DFT results

compound  case  theory  remark  result
ZrO₂:Te (Pca2₁, Te on 6.25% of cation sites)  zero stress, single Zr₃₀Te₂O₆₄ SQS, single domain, axis 1 ∥ long axis, axis 3 ∥ P (fluorite reference)  r²SCAN  not checked against measurements  piezoelectric constant e33 -1.02 C/m²; piezoelectric constant e31 -1.83 C/m²; piezoelectric constant e32 -1.48 C/m²; piezoelectric constant e15 -0.31 C/m²; piezoelectric constant e24 0.73 C/m²
polar orthorhombic (Pca21) Hf0.5Zr0.5O2 with Sc on 6.25% of the cation sites and compensating vacancies on 1.56% of the O sites  (111) film at +3% biaxial strain, one quasi-random Hf15Zr15Sc2O63 cell, single domain, axis 1 the long one and 3 along the polarization as counted from fluorite  PBEsol  not checked against measurements  piezoelectric constant e33 -1.83 C/m²; piezoelectric constant e31 -3.51 C/m²; piezoelectric constant e32 -2.55 C/m²; piezoelectric constant e15 -0.44 C/m²; piezoelectric constant e24 0.87 C/m²
ZrO₂:Ti (Pca2₁, Ti on 12.5% of cation sites)  film orientation (111), biaxial strain +2%, alloy model: one Zr₂₈Ti₄O₆₄ SQS, domain state: single, tensor axes: 1 = long axis, 3 = P direction from the fluorite reference  r²SCAN  not checked against measurements; the polar phase is strongly distorted  piezoelectric constant e33 -2.80 C/m²; piezoelectric constant e31 -4.25 C/m²; piezoelectric constant e32 -2.94 C/m²; piezoelectric constant e15 -0.45 C/m²; piezoelectric constant e24 0.77 C/m²
polar Pca2₁ phase of HfO₂ with 3.12 cat.% Ba and compensating vacancies on 1.56% of O sites  film orientation (111), biaxial strain +2%, alloy model: one Hf₃₁BaO₆₃ SQS, domain state: single, tensor axes: 1 = long axis, 3 = P direction from the fluorite reference  LDA  not checked against measurements  piezoelectric constant e33 -1.35 C/m²; piezoelectric constant e31 -1.81 C/m²; piezoelectric constant e32 -1.58 C/m²; piezoelectric constant e15 -0.33 C/m²; piezoelectric constant e24 0.60 C/m²
wurtzite GaN containing 50 at.% scandium relative to total cations  (0001) film, +2% biaxial strain, one Ga₂₄Sc₂₄N₄₈ SQS, single-domain  PBEsol  not checked against measurements  piezoelectric constant e33 3.85 C/m²; piezoelectric constant e31 -0.64 C/m²; piezoelectric constant e15 -0.11 C/m²; piezoelectric constant e31,f of a clamped film -4.74 C/m²
wurtzite GaN containing 41.7 at.% erbium relative to total cations  zero stress, one Ga₂₈Er₂₀N₄₈ special quasirandom structure (SQS), single-domain  LDA  not checked against measurements  piezoelectric constant e33 1.99 C/m²; piezoelectric constant e31 -0.61 C/m²; piezoelectric constant e15 -0.33 C/m²; piezoelectric constant e31,f of a clamped film -1.91 C/m²
polar orthorhombic (Pca21) Hf0.5Zr0.5O2 with Bi on 18.8% of the cation sites and compensating vacancies on 4.69% of the O sites  stress-free, one quasi-random Hf13Zr13Bi6O61 cell, single domain, axis 1 the long one and 3 along the polarization as counted from fluorite  LDA  not checked against measurements; the polar phase is strongly distorted  piezoelectric constant e33 -0.40 C/m²; piezoelectric constant e31 -0.54 C/m²; piezoelectric constant e32 -1.27 C/m²; piezoelectric constant e15 -0.07 C/m²; piezoelectric constant e24 0.62 C/m²
Sr-Sn co-doped wurtzite AlN with 12.5% Sr and 12.5% Sn on the cation sites  zero stress, one Al₃₆Sr₆Sn₆N₄₈ special quasirandom structure (SQS), single-domain  LDA  not checked against measurements  piezoelectric constant e33 1.25 C/m²; piezoelectric constant e31 -0.57 C/m²; piezoelectric constant e15 -0.41 C/m²; piezoelectric constant e31,f of a clamped film -1.02 C/m²
polar orthorhombic (Pca21) ZrO2 with Nd on 6.25% of the cation sites and compensating vacancies on 1.56% of the O sites  (111) film at 0% biaxial strain, one quasi-random Zr30Nd2O63 cell, single domain, axis 1 the long one and 3 along the polarization as counted from fluorite  PBEsol  not checked against measurements  piezoelectric constant e33 -1.53 C/m²; piezoelectric constant e31 -1.34 C/m²; piezoelectric constant e32 -1.74 C/m²; piezoelectric constant e15 -0.23 C/m²; piezoelectric constant e24 0.76 C/m²
wurtzite AlN with B on 12.5% of the cation sites and Gd on 12.5% of the cation sites  stress-free, one quasi-random Al36B6Gd6N48 cell, single domain  r2SCAN+rVV10  not checked against measurements  piezoelectric constant e33 1.56 C/m²; piezoelectric constant e31 -0.58 C/m²; piezoelectric constant e15 -0.46 C/m²; piezoelectric constant e31,f of a clamped film -1.24 C/m²
wurtzite GaN containing 16.7 at.% indium relative to total cations  zero stress, one Ga₄₀In₈N₄₈ special quasirandom structure (SQS), single-domain  r²SCAN  not checked against measurements  piezoelectric constant e33 0.83 C/m²; piezoelectric constant e31 -0.45 C/m²; piezoelectric constant e15 -0.31 C/m²; piezoelectric constant e31,f of a clamped film -0.67 C/m²
wurtzite Al0.75Sc0.25N with Y on 8.33% of the cation sites  (0001) film at +3% biaxial strain, one quasi-random Al32Sc12Y4N48 cell, single domain  LDA  not checked against measurements  piezoelectric constant e33 3.73 C/m²; piezoelectric constant e31 -0.81 C/m²; piezoelectric constant e15 -0.14 C/m²; piezoelectric constant e31,f of a clamped film -4.33 C/m²
polar orthorhombic (Pca21) ZrO2 with Ce on 6.25% of the cation sites  stress-free, one quasi-random Zr30Ce2O64 cell, single domain, axis 1 the long one and 3 along the polarization as counted from fluorite  r2SCAN+rVV10  not checked against measurements  piezoelectric constant e33 -1.78 C/m²; piezoelectric constant e31 -1.63 C/m²; piezoelectric constant e32 -1.93 C/m²; piezoelectric constant e15 -0.22 C/m²; piezoelectric constant e24 0.73 C/m²
wurtzite AlN:Si with 6.25% cation-site substitution and 2.08% of cation sites vacant for charge compensation  (0001) film, -2% biaxial strain, one Al₄₄Si₃N₄₈ SQS, single-domain  r2SCAN+rVV10  not checked against measurements  piezoelectric constant e33 1.18 C/m²; piezoelectric constant e31 -0.70 C/m²; piezoelectric constant e15 -0.47 C/m²; piezoelectric constant e31,f of a clamped film -0.99 C/m²
polar Pca2₁ phase of ZrO₂ with 3.12 cat.% Ca and compensating vacancies on 1.56% of O sites  film orientation (111), biaxial strain -1%, alloy model: one Zr₃₁CaO₆₃ SQS, domain state: single, tensor axes: 1 = long axis, 3 = P direction from the fluorite reference  PBEsol  not checked against measurements  piezoelectric constant e33 -1.61 C/m²; piezoelectric constant e31 -1.05 C/m²; piezoelectric constant e32 -1.79 C/m²; piezoelectric constant e15 -0.16 C/m²; piezoelectric constant e24 0.73 C/m²
Y- and Nb-codoped o-ZrO₂ (Pca2₁), Y at 3.12% and Nb at 3.12% of the cation sublattice  zero stress, single Zr₃₀YNbO₆₄ SQS, single domain, axis 1 ∥ long axis, axis 3 ∥ P (fluorite reference)  PBEsol  not checked against measurements  piezoelectric constant e33 -1.59 C/m²; piezoelectric constant e31 -1.70 C/m²; piezoelectric constant e32 -1.82 C/m²; piezoelectric constant e15 -0.27 C/m²; piezoelectric constant e24 0.80 C/m²
Ca-doped polar orthorhombic (Pca2_1) ZrO₂ with Ca on 3.12% of cation sites, compensating vacancies on 1.56% and uncompensated vacancies on 1.56% of the O sites  zero stress, single Zr₃₁CaO₆₂ SQS, single domain, axis 1 ∥ long axis, axis 3 ∥ P (fluorite reference)  HSE06  not checked against measurements  piezoelectric constant e33 -1.25 C/m²; piezoelectric constant e31 -1.41 C/m²; piezoelectric constant e32 -1.55 C/m²; piezoelectric constant e15 -0.21 C/m²; piezoelectric constant e24 0.65 C/m²
polar Pca2₁ phase of ZrO₂ with 6.25 cat.% Y and compensating vacancies on 1.56% of O sites  film orientation (111), biaxial strain 0%, alloy model: one Zr₃₀Y₂O₆₃ SQS, domain state: single, tensor axes: 1 = long axis, 3 = P direction from the fluorite reference  r2SCAN+rVV10  not checked against measurements  piezoelectric constant e33 -1.44 C/m²; piezoelectric constant e31 -1.23 C/m²; piezoelectric constant e32 -1.75 C/m²; piezoelectric constant e15 -0.17 C/m²; piezoelectric constant e24 0.72 C/m²
wurtzite GaN containing 33.3 at.% lanthanum relative to total cations  (0001) film, +1% biaxial strain, one Ga₃₂La₁₆N₄₈ SQS, single-domain  PBEsol  not checked against measurements  piezoelectric constant e33 1.33 C/m²; piezoelectric constant e31 -0.96 C/m²; piezoelectric constant e15 -0.62 C/m²; piezoelectric constant e31,f of a clamped film -1.62 C/m²
wurtzite Al0.67Sc0.33N with La on 8.33% of the cation sites  (0001) film at 0% biaxial strain, one quasi-random Al28Sc16La4N48 cell, single domain  PBEsol  not checked against measurements  piezoelectric constant e33 2.55 C/m²; piezoelectric constant e31 -0.65 C/m²; piezoelectric constant e15 -0.44 C/m²; piezoelectric constant e31,f of a clamped film -2.23 C/m²
ZrO₂:Ce (Pca2₁, Ce on 12.5% of cation sites)  film orientation (001), biaxial strain +2%, alloy model: one Zr₂₈Ce₄O₆₄ SQS, domain state: single, tensor axes: 1 = long axis, 3 = P direction from the fluorite reference  LDA  not checked against measurements  piezoelectric constant e33 -2.53 C/m²; piezoelectric constant e31 -1.99 C/m²; piezoelectric constant e32 -1.79 C/m²; piezoelectric constant e15 -0.32 C/m²; piezoelectric constant e24 0.64 C/m²
La-doped polar orthorhombic (Pca2_1) HfO₂ with La on 6.25% of cation sites, compensating vacancies on 1.56% and uncompensated vacancies on 1.56% of the O sites  zero stress, single Hf₃₀La₂O₆₂ SQS, single domain, axis 1 ∥ long axis, axis 3 ∥ P (fluorite reference)  PBEsol  not checked against measurements; the gap is narrow, which makes responses unsure  piezoelectric constant e33 -1.52 C/m²; piezoelectric constant e31 -1.55 C/m²; piezoelectric constant e32 -1.51 C/m²; piezoelectric constant e15 -0.27 C/m²; piezoelectric constant e24 0.61 C/m²
Y- and W-codoped o-ZrO₂ (Pca2₁), Y at 12.5% and W at 6.25% of the cation sublattice  zero stress, single Zr₂₆Y₄W₂O₆₄ SQS, single domain, axis 1 ∥ long axis, axis 3 ∥ P (fluorite reference)  r2SCAN+rVV10  not checked against measurements  piezoelectric constant e33 -1.88 C/m²; piezoelectric constant e31 -2.06 C/m²; piezoelectric constant e32 -1.96 C/m²; piezoelectric constant e15 -0.31 C/m²; piezoelectric constant e24 0.67 C/m²
wurtzite Al0.75Sc0.25N with Y on 2.08% of the cation sites  stress-free, one quasi-random Al35Sc12YN48 cell, single domain  LDA  not checked against measurements  piezoelectric constant e33 2.48 C/m²; piezoelectric constant e31 -0.78 C/m²; piezoelectric constant e15 -0.32 C/m²; piezoelectric constant e31,f of a clamped film -2.25 C/m²
Zn-Zr co-doped wurtzite Al₀.₇₅Sc₀.₂₅N with 8.33% Zn and 8.33% Zr on the cation sites  zero stress, one Al₂₈Sc₁₂Zr₄Zn₄N₄₈ special quasirandom structure (SQS), single-domain  HSE06  not checked against measurements  piezoelectric constant e33 2.62 C/m²; piezoelectric constant e31 -0.69 C/m²; piezoelectric constant e15 -0.27 C/m²; piezoelectric constant e31,f of a clamped film -2.39 C/m²
Hf,C-codoped wurtzite AlN with 8.33% of the cation sites occupied by Hf and 8.33% of the anion sites by C  zero stress, one Al₄₄Hf₄C₄N₄₄ special quasirandom structure (SQS), single-domain  LDA  not checked against measurements  piezoelectric constant e33 2.30 C/m²; piezoelectric constant e31 -0.77 C/m²; piezoelectric constant e15 -0.28 C/m²; piezoelectric constant e31,f of a clamped film -1.57 C/m²
wurtzite AlN with In on 16.7% of the cation sites, with the dopants confined to every second basal plane  stress-free, Al40In8N48 cell, single domain  r²SCAN  not checked against measurements  piezoelectric constant e33 1.27 C/m²; piezoelectric constant e31 -0.56 C/m²; piezoelectric constant e15 -0.35 C/m²; piezoelectric constant e31,f of a clamped film -0.92 C/m²
polar orthorhombic (Pca21) ZrO2 with uncompensated vacancies on 4.69% of the O sites  stress-free, Zr32O61 cell, single domain, axis 1 the long one and 3 along the polarization as counted from fluorite  HSE06  not checked against measurements  piezoelectric constant e33 -1.87 C/m²; piezoelectric constant e31 -1.67 C/m²; piezoelectric constant e32 -1.70 C/m²; piezoelectric constant e15 -0.27 C/m²; piezoelectric constant e24 0.63 C/m²
Mg-Ge co-doped wurtzite GaN with 16.7% Mg and 16.7% Ge on the cation sites  zero stress, one Ga₃₂Mg₈Ge₈N₄₈ special quasirandom structure (SQS), single-domain  r2SCAN+rVV10  not checked against measurements  piezoelectric constant e33 0.88 C/m²; piezoelectric constant e31 -0.44 C/m²; piezoelectric constant e15 -0.31 C/m²; piezoelectric constant e31,f of a clamped film -0.68 C/m²
wurtzite Al0.67Sc0.33N with La on 2.08% of the cation sites  stress-free, one quasi-random Al31Sc16LaN48 cell, single domain  r2SCAN+rVV10  not checked against measurements  piezoelectric constant e33 2.54 C/m²; piezoelectric constant e31 -0.70 C/m²; piezoelectric constant e15 -0.31 C/m²; piezoelectric constant e31,f of a clamped film -2.29 C/m²
polar orthorhombic (Pca21) ZrO2 with Y on 12.5% of the cation sites, Ce on 6.25% of the cation sites and compensating vacancies on 3.12% of the O sites  stress-free, one quasi-random Zr26Y4Ce2O62 cell, single domain, axis 1 the long one and 3 along the polarization as counted from fluorite  PBEsol  not checked against measurements; the polar phase is strongly distorted  piezoelectric constant e33 -0.25 C/m²; piezoelectric constant e31 0.53 C/m²; piezoelectric constant e32 -0.59 C/m²; piezoelectric constant e15 0.09 C/m²; piezoelectric constant e24 0.95 C/m²
wurtzite Al0.67Sc0.33N with Mg on 4.17% of the cation sites and Ti on 4.17% of the cation sites  stress-free, one quasi-random Al28Sc16Ti2Mg2N48 cell, single domain  PBEsol  not checked against measurements  piezoelectric constant e33 2.94 C/m²; piezoelectric constant e31 -0.75 C/m²; piezoelectric constant e15 -0.22 C/m²; piezoelectric constant e31,f of a clamped film -3.19 C/m²